Q: What does DFT-r2SCAN give for Be migration by the vacancy mechanism in RuTi in Pm-3m (on Ru's site, paired with a vacancy of Ru) (remark: not checked against measurements; a structure wasn't relaxed in its final electronic state)?
A: The solute-vacancy binding energy (positive if they attract) is 0.01 eV.

Q: What does B2GP-PLYP-D3(BJ)//ωB97X-D3(BJ) give for the gas-phase dissociative ionization e⁻ + SeCl(NHtBu) → SeCl + NHtBu⁺ (rearranged) + 2 e⁻ (remark: not checked against measurements)?
A: The thermochemical threshold energy at 0 K is 7.48 eV.

Task: estimate the RPBE result for Mo diffusion along the (11-22)[1-100] symmetric tilt grain boundary in hcp Ru (remark: the same calculation in r2SCAN missed its lab check).
Answer: segregation energy from its most stable site in bulk Ru (negative if bound) -0.14 eV

Q: What does DFT-PBEsol give for the band of the antisymmetric N-H stretch of weakly hydrogen-bonded NH2 bonded to Ga and Hf (one mode per cell) at the reacting site after the step N-H* + HfCl4 → N-HfCl3* + HCl on GaN(10-10), with one NH2 on each top Ga and one H on each top N (1.0 nm² cell) (remark: not checked against measurements; the product may have lower forms)?
A: The infrared intensity (per cell, field normal to the surface) is 0.6 km/mol.

Task: estimate the DFT-HSE06 result for a vacancy on the C site near the Al2O3-on-4H-SiC(0001) interface (5.9 Å into the 4H-SiC from interface 2, the C face, (000-1), of 4H-SiC against Al2O3, at a site bonded to 4 Si) (remark: one site in one model; a metastable level; this method missed its lab check; includes rebonding).
Answer: vertical level above valence band of 4H-SiC (charge -1 to -2) 3.55 eV, relaxation energy after the vertical transition (charge -1 to -2) 0.77 eV, vertical level above valence band of 4H-SiC (charge -2 to -1) 2.18 eV, relaxation energy after the vertical transition (charge -2 to -1) 0.61 eV and mass-weighted displacement ΔQ between the charge states (-1/-2) 2.6 amu^½ Å

Task: estimate the DFT-PBEsol result for the band of the scissor of NH2 bonded to Al and Hf (one mode per cell) at the reacting site before the step N-H* + N-Hf(NH2)3* → (N)2Hf(NH2)2* + NH3 (earlier: HfCl4 binds at N-H and loses Cl as HCl, then NH3 replaces the grafted group's Cl with NH2, releasing HCl (three times)) on (NH2 + H)/AlN(10-10) at full coverage (one NH2 atop each surface Al, one H atop each surface N) (0.9 nm² cell) (remark: not checked against measurements; another conformer than in r2SCAN+rVV10; rough, from few k-points).
Answer: infrared intensity (per cell, summed over both in-plane directions) 11 km/mol

Task: estimate the optB88-vdW//rev-vdW-DF2 result for the SiCl3–H bond-breaking step SiHCl3* → SiCl3* + H* on Si-terminated t-MoSi2(112) with 1.8 C6H6 nm⁻² preadsorbed (1.65 nm² cell) (remark: the same calculation in rev-vdW-DF2 missed its lab check on clean surfaces' barriers; only an estimate, as no saddle converged).
Answer: activation barrier from the adsorbed reactant 0.54 eV

Q: What does optB88-vdW//rev-vdW-DF2 give for the reaction TiF4(g) + Si3H8(g) → TiSi2(s) + SiF4(g) + 4 H2(g) (remark: this method missed its lab check, putting depositions too far uphill)?
A: The electronic reaction energy is -1.26 eV, the reaction free energy with each gas at 1 bar (200 °C) is -2.56 eV, the reaction free energy with each gas at 1 bar (300 °C) is -2.80 eV and the reaction free energy with each gas at 1 bar (400 °C) is -3.04 eV.

Q: What does DFT-r2SCAN give for an additional zirconium atom in the amorphous Hf41Si11N48 matrix (relaxed from the largest voids, mean over sites) (remark: not checked against measurements; a learned potential made the glass)?
A: The solution energy (against bulk Zr) is 0.05 eV.

Q: What does DFT-r2SCAN give for one impact of a neutral 5 eV Cl atom on amorphous SiO2 surface with a free OH density of 1.4 nm⁻² (incident along the normal, aimed at a point 0.1 Å from the highest Si atom, on a line that passes 1.28 Å from O at the top and 1.96 Å from H 0.1 Å above the top, slab at 0 K, at the moment of the greatest force on the projectile) (remark: not checked against measurements; one trajectory, not a mean; a learned potential made the glass)?
A: The potential energy (relative to the slab at rest and the projectile far away) is 2.50 eV.

Q: What does HSE06 ΔSCF give for an O atom (bonded to 2 Al at 1.70 to 1.71 Å with an angle of 137°; 6.1 Å from the defect's centre; 3.6 Å into the amorphous Al2O3 from the other interface) at an O vacancy (charge 0; 6.7 Å into the amorphous Al2O3 from the interface) in a stack of Al2O3/Si(001) (remark: atoms' shifts narrowly missed their lab check; one small model of the interface; includes a wider rearrangement of the stack)?
A: The core-level O 1s binding-energy shift (relative to the mean line inside the amorphous Al2O3 without the defect) is -1.74 eV.

Task: estimate the DD-RSH-CAM result for the point defect Ir_Mg in magnesium aluminate spinel in Fd-3m.
Answer: distance from the Ir atom to its nearest neighbour, O (charge 0) 2.07 Å, displacement of the Ir atom from the lattice site (charge 0) 0.00 Å, distance from the Ir atom to its nearest neighbour, O (charge -2) 1.91 Å, displacement of the Ir atom from the lattice site (charge -2) 0.82 Å, distance from the Ir atom to its nearest neighbour, O (charge -3) 1.95 Å and displacement of the Ir atom from the lattice site (charge -3) 0.82 Å

Q: What does r2SCAN on r2SCAN+rVV10 geometries give for a surface Si atom (bonded to 3 Ge, and to Ru of the adsorbate; 0.4 Å below the adsorbate-free surface's top heavy atom) beside intact adsorbed RuCp2 on bare Si0.5Ge0.5(100), with buckled dimers (p(2×2)) (coverage 0.82 per nm²) (remark: one random arrangement of the alloy; partly dissociated, with a bond stretched by over 18%)?
A: The Bader charge of Si (ground state) is 0.43 e and the Bader charge of Si (with the core hole, counting its charge) is -0.45 e.

Task: estimate the LAK on r2SCAN geometries result for a Ga atom (bonded to 4 O; 2.52 Å from the defect) at interstitial H (charge +1; as a hydroxyl; nearest metals Ga at 2.3 Å, Ga at 2.3 Å, Ga at 2.5 Å, Ga at 2.5 Å and Ga at 3.1 Å) in a-Ga2O3 (remark: such values missed their lab check; a learned potential made the glass).
Answer: quadrupole coupling C_Q of ⁷¹Ga 6.7 MHz

Q: What does r2SCAN ΔSCF on r2SCAN+rVV10 geometries give for a surface Ti atom (bonded to 5 N, and to Cl of the adsorbate; 0.1 Å below the adsorbate-free surface's top heavy atom; one of 2 alike) beside the adsorbed product of the step BCl3 → BCl2* + Cl* on bare TiN(100) surface (coverage 0.86 per nm²) (remark: its lab check passed, but had no case like this; the product may have lower forms)?
A: The core-level Ti 2p3/2 binding-energy shift (relative to the substrate's own line) is 0.08 eV, the initial-state part of the Ti 2p3/2 shift (relative to the substrate's own line) is 0.18 eV and the final-state (screening) part of the Ti 2p3/2 shift (relative to the substrate's own line) is -0.10 eV.

Q: What does DFT-r2SCAN give for vanadium nitride (VN) in Fm-3m (in tension along [111], other stresses relaxed) (remark: in r2SCAN the structure is unstable, or nearly so, even before it's strained)?
A: The true tensile stress (at 30% tensile strain) is 88.6 GPa, the true tensile stress (at 32.5% tensile strain) is 94.4 GPa, the true tensile stress (at 35% tensile strain) is 99.9 GPa, the true tensile stress (at 37.5% tensile strain) is 104.8 GPa, the true tensile stress (at 40% tensile strain) is 108.9 GPa and the true tensile stress (at 42.5% tensile strain) is 111.9 GPa.